Within GGA-PBEsol, Al1 Ni1 Y1 (space group P-62m) is found to have a density of electronic states g(E) within roughly 0.2 eV on either side of the Fermi level of 0.789 states/eV per atom.
Within HSE, Au2 Mg6 Pd1 (space group P-3m1) is found to have a density of electronic states g(E) within roughly 0.2 eV on either side of the Fermi level of 0.261 states/eV per atom.